Simulation summary

AgInSn [F-43m], (110) surface, 4.7 Å film by r2SCAN meta-GGA => DOS near EF (about ±0.2 eV) 0.431 states/eV per atom
alpha-N2SZr2, (11-20) surface, d_slab = 7.2 Å by r2SCAN meta-GGA => surface energy per unit area 1.70 J/m^2
D022 Al3V, tungsten atom occupying an aluminum lattice site (W_Al) (site 2 of 2), 3.7% W-doped by rMS-RPBEl => DOS near EF (about ±0.4 eV) 0.395 states/eV per atom
RbErO2 [R-3m], (11-20) surface, 3.4 Å film by r2SCAN meta-GGA (remark: doubtful: the cell isn't fully relaxed) => surface energy per unit area 0.81 J/m^2
Ga4ScTa2, (101) surface slab, thickness: approx. 13 Å, indexing: ordered cell, substitution: Al for outermost Ga by DFT (PBEsol) => DOS near EF (about ±0.2 eV) 0.672 states/eV per atom
In3Ga3As5Sb [Pmm2], Bi substituting for Sb, 1 in 4 by HSE06 hybrid DFT (remark: doubtful: it includes the strain energy of another functional's geometry) => substitution energy 0.55 eV
orthorhombic Pd3Ta [No. 59], (100) surface, d_slab = 4.5 Å by rMS-RPBEl (remark: doubtful: it includes the strain energy of another functional's geometry) => surface energy per unit area 1.79 J/m^2
TiAl3-type Ni3Ta, (100) surface, d_slab = 7.2 Å by r2SCAN meta-GGA => workfunction 4.65 eV
triclinic AgInS3Zn [No. 1] by HSE06 hybrid DFT => calculated bandgap 1.56 eV
cubic LaMg4Sr [No. 216], zinc atom occupying a magnesium lattice site (ZnMg), site fraction 1/16 by HSE06 hybrid DFT => DOS near EF (about ±0.4 eV) 0.648 states/eV per atom
rhombohedral Co3GeY2 [No. 166], neutral yttrium monovacancy (VY), simulation box of 24 atoms by r2SCAN meta-GGA => spin polarization P close to the Fermi level -27.55 %, total spin magnetic moment of the cell 10.73 μ_B, highest spin moment of any atom 1.605 μ_B
cubic Al3Mg4Rh8Si [No. 221] by DFT (PBEsol) => formation energy -0.82 eV per atom
monoclinic AgFe2Pd8 [No. 12], (100) surface, d_slab = 6.6 Å by HSE06 hybrid DFT => DOS near EF (about ±0.2 eV) 0.291 states/eV per atom, spin polarization P close to the Fermi level -33.58 %
orthorhombic As2BIn2P [No. 44], (010) surface, d_slab = 7.8 Å by DFT (PBEsol) => DOS near EF (about ±0.2 eV) 0.214 states/eV per atom
tetragonal Ag8Pd [No. 139] by r2SCAN meta-GGA => volume per atom 17.0 Å³/atom
monoclinic CoCu5Ni4 [No. 12], (100) surface, d_slab = 12.4 Å by DFT (PBEsol) => workfunction 4.59 eV
ilmenite CdO3Sn, indium atom occupying a tin lattice site (InSn), site fraction 1/8 by r2SCAN meta-GGA => unit cell dimension a 5.493 Å, c-axis lattice parameter 14.97 Å, mean dopant–neighbour distance over the 6 closest atoms 2.168 Å, relative variation of the volume per atom 0.286 %
O8W2Zr, sulfur atom occupying an oxygen lattice site (SO) (1-fold site) in a sheet, site fraction 1/24 by r2SCAN meta-GGA (remark: doubtful) => VBM depth below vacuum 8.18 eV
2H-YCuO2 [P63/mmc], Ta substituting for Y, 12.5% Ta by HSE03 (remark: doubtful: the moment doesn't fit the electron count, so bands are partly filled on this k-mesh) => calculated largest gap near EF 1.881 eV, calculated HOMO-LUMO gap 0.000 eV, total spin magnetic moment of the cell 1.5 μ_B, highest spin moment of any atom 0.672 μ_B [experiment: undoped YCuO2 (phase not stated): optical gap = 3.5 eV]
MgZn7O8 [I-42m], P substituting for O (next to 4 Zn), 1 in 16 by HSE06 hybrid DFT (remark: doubtful) => calculated largest gap near EF 0.488 eV, total spin magnetic moment of the cell 1 μ_B, highest spin moment of any atom 0.301 μ_B
orthorhombic NiO4S [No. 63], neutral nickel self-interstitial (Ni_i), pure-element reservoirs, 36-atom supercell by HSE06 hybrid DFT (remark: not the ground state; doubtful: it includes the strain energy of another functional's geometry) => energy of formation 3.25 eV
tetragonal Al6CrHf [No. 123], neutral chromium monovacancy (VCr), simulation box of 32 atoms by HSE06 hybrid DFT => DOS near EF (about ±0.4 eV) 0.255 states/eV per atom, spin polarization P close to the Fermi level -21.60 %, total spin magnetic moment of the cell 6.264 μ_B, highest spin moment of any atom 3.234 μ_B
trigonal CsFeMo2O8 [No. 147], neutral iron-on-molybdenum antisite defect (FeMo), simulation box of 36 atoms by HSE06 hybrid DFT (remark: not the ground state) => calculated largest gap near EF 3.177 eV, calculated HOMO-LUMO gap 3.177 eV, total spin magnetic moment of the cell 17 μ_B, highest spin moment of any atom 4.177 μ_B
orthorhombic O6Ti2V [No. 58], (010) surface, d_slab = 9.9 Å by r2SCAN meta-GGA => calculated bandgap 0.67 eV
La3Ti2N6, (101) film, about 8 Å thick (on the ordered crystal's own axes) by HISS (remark: doubtful: this k-mesh is coarse for a metal) => workfunction 4.43 eV
orthorhombic Mg2Rh [No. 63] by DFT (PBEsol) => lowest zone-centre optic mode frequency (negative when imaginary) 71.27 cm-1
tetragonal ordered Si0.5Sn0.5 [No. 95], (001) surface, slab thickness 7.4 Å, H-passivated by r2SCAN meta-GGA => electron affinity 3.59 eV
ZrSiO4 [I41/amd], Ag substituting for Si, 1 in 6 by mBJ => total spin magnetic moment of the cell 1 μ_B, highest spin moment of any atom 0.458 μ_B
hexagonal CuLa3Se7Sn [No. 173], bismuth atom occupying a selenium lattice site (BiSe) (site 1 of 3), site fraction 1/14 by r2SCAN meta-GGA => total spin magnetic moment of the cell 1 μ_B, highest spin moment of any atom 0.275 μ_B
BaBi2F12 [P-1], neutral F vacancy (site 5 of 6), 30-atom cell, from the pure elements by HSE06+D3(BJ) (remark: doubtful: it includes the strain energy of another functional's geometry) => energy of formation 2.19 eV
Cu4MnSi2S7 [P1], neutral S vacancy (site 2 of 4), 28-atom cell, from the pure elements by DFT (PBEsol) => energy of formation 2.77 eV
tetragonal CdZr [No. 129] by DFT-LDA => calculated bandgap 0.00 eV